formula, symmetry, theory, remark, energy of mixing from Ba3TiMoO8 and Sr3TiMoO8 in the R3m structure [meV/atom]
Ba2SrTiMoO8, R3m, PET-MAD-S 1.6 (machine-learned potential), doubtful: the cell and its end members may not have kept one structure, 13.75